Within PBE0, the S_O–N_O center in α-quartz SiO2 (remark: the host may rearrange around N_O–S_O(+2)) is found to have a binding energy for N_O^• + S_O^• ⇌ (N_O-S_O)^•• (isolated defects minus complex) of 1.64 eV.
tetragonal ThNi2Si2(001) surface [I4/mmm] (Si-terminated, with 2 Ni beneath) was studied in r²SCAN, where its work function φ equals 4.80 eV.